formula	symmetry	case	method	calculated E_gap [eV]
Si3GeSn2	I-4m2, tetragonal	(001) in-plane biaxial strain of +3%, no out-of-plane cell relaxation	B3LYP	0.71
cadmium copper silicide CdCu6Si	P-6m2, hexagonal	-	DFT-HSE06	0.00